Task: estimate the HSE06 result for a film with its surfaces parallel to the (110) planes of Ca₂Sn₂AsP (t ≈ 12 Å, outermost Ca atoms replaced with Ba).
Answer: theoretical electronic band gap 0.00 eV

Q: What does r²SCAN give for Ge substituting for P (site 2 of 3) in Al5P3AsSb (space group R3m) (1 in 12) (remark: doubtful: the moment doesn't fit the electron count, so bands are partly filled on this k-mesh)?
A: The M_tot per cell is 0.556 Bohr magnetons and the largest atomic spin magnetic moment is 0.049 Bohr magnetons.

Q: What does r2SCAN-L give for a Nᵢ (q = 0) center in RhPt₂Zn₄ (space group I4/mmm) (supercell size: 28 atoms, reference: pure elements) (remark: doubtful: it includes the strain energy of another functional's geometry)?
A: The energy of formation is 2.40 eV.

Q: What does PBEsol give for MnFe₂CuTe₄ (space group P-42m) (remark: not the ground state)?
A: The total magnetic moment per atom is 0.74 μ_B/atom.

Task: estimate the rVV10 result for a 2D sheet of Bi₃SbS₂Te₄ (space group Pm) (1L) (remark: doubtful).
Answer: IP 5.31 eV

Task: estimate the PBEsol result for In₂Al₃GaP₄As₂ (space group C2).
Answer: HV (empirical estimate) 5.819 GPa, longitudinal wave speed cL in a polycrystal 5.626 km/s, transverse elastic wave velocity in the polycrystal 3.111 km/s and θD from elastic constants 364.3 K

Task: estimate the rev-vdW-DF2 result for a Cu₂CdSiSe₃Te(010) slab (space group Cm) (t_film = 12.3 Å).
Answer: IP 5.45 eV

Q: What does PBEsol give for a SrMg₂Ag(001) slab (space group Cmcm) (t_film = 8.4 Å)?
A: The D(E) averaged from about 0.2 eV below to about 0.2 eV above EF is 0.554 states/eV per atom.

Task: estimate the r²SCAN result for an AuGaTe₃(001) slab (space group P-1) (t_film = 12.5 Å).
Answer: E_vac − E_CBM 4.97 eV

Task: estimate the PET-OMAD-S (machine-learned potential) result for a Sn_Si center (3-fold site) in La₂CuSi₂ (space group C2/m) (1-in-12 replacement).
Answer: substitution energy 0.26 eV

Q: What does r2SCAN+SOC give for an Au₄Al(010) slab (space group Cmmm) (t_film = 19.5 Å)?
A: The D(E) averaged from about 0.2 eV below to about 0.2 eV above EF is 0.298 states/eV per atom.

Q: What does PBEsol+DMFT give for CrWCN (space group P3m1)?
A: The largest long-lived d-shell local moment in the paramagnetic state is 0.361 Bohr magnetons and the highest instantaneous on-site magnetic moment of the d electrons is 1.956 Bohr magnetons.